Simulation summary

Task: estimate the HSE result for Mg on In's site next to S on P's site in zinc-blende InP in F-43m.
Answer: pair binding energy for (Mg$_{In}$–S$_{P}$)$^{0}$ from Mg$_{In}^{-}$ + S$_{P}^{+}$ (energy cost of separating the pair) 0.61 eV